First-principles data

Within DFT-PBEsol, S substituting for P in TiPt5P (P4/mmm) (1 in 4) is found to have a near-Fermi-level density of states (DOS, window half-width ≈ 0.4 eV) of 0.639 states/eV per atom. Within r2SCAN+rVV10, a sheet of LiSnBr3 (Cmc21) (1 layer) is found to have an energy of cleavage of 0.18 J m-2. Ta substituting for Sc in ScTiNi (Pnma) (1 in 8) was studied in N12, where its substitutional energy equals 0.76 eV. A N_{B} center in CeCo4B4-type B4Rh4Y (1/16 substitution) was studied in DFT-r2SCAN, where its substitutional energy equals 1.39 eV. Within PBEsol+D3(BJ), BaCu2O3 (P2/m) is found to have a near-Fermi-level density of states (DOS, window half-width ≈ 0.4 eV) of 0.303 states/eV per atom. A neutral Na_{Ni} center in Na2NiO4Sn (P2/m) (relative to the pure elements, supercell of 32 atoms) was studied in DFT (LDA) (remark: doubtful: it includes the strain energy of another functional's geometry), where its defect formation enthalpy ΔHf equals -2.07 eV. A slab cut parallel to the (110) plane of CrTa3 (thickness ≈ 9 Å, Mn substituted for the outermost Cr) was studied in DFT-PBEsol, where its near-Fermi-level density of states (DOS, window half-width ≈ 0.2 eV) equals 1.005 states/eV per atom. Within HSE06+D3, a freestanding sheet of HfSSe (Cm) (2L) is found to have an energy of cleavage of 0.25 J m-2. A neutral V_{Mo} center (site 2 of 2) in Mo3Ta4W (Pmmm) (relative to the pure elements, supercell of 32 atoms) was studied in r2SCAN+SOC, where its defect formation enthalpy ΔHf equals 3.55 eV. As4Cd (P2_1/c) was studied in DFT (LDA), where its calculated electronic band gap equals 0.00 eV. A (10-10) slab of Ba2Cu6P3 (P-62m) (d_slab = 20.0 Å) was studied in DFT-r2SCAN (remark: doubtful: the cells may differ in a second way, such as a distortion that only some of them made, so their differences needn't come from the stated change), where its surface energy per unit area equals 0.64 J m-2. Within DFT-PBEsol, Ge substituting for B in NaBC (P63/mmc) (1 in 18) is found to have a substitutional energy of 2.94 eV.